| crystal | space group | system | method | volume [Å³ per atom] |
|---|---|---|---|---|
| AgBrCl | P2₁/m | +2% strain applied along the [010] axis | vdW-DF-C09 | 25 |